Simulation summary

We ran rSCAN on an atomically thin sheet of ZnSnI₂Br₄ (remark: doubtful: it includes the strain energy of another functional's geometry) and found that its alloy formation energy referenced to the corresponding ZnSnBr₆ and ZnSnI₆ sheets is 4.420 meV/atom.